First-principles data

When intermetallic ScZrIn2 (space group Cmmm, No. 65) is calculated with r²SCAN, the n(In 5p) per atom summed over filled states is 2.4 and the mean energy of the filled indium 5p states measured from the Fermi level is -2.69 eV.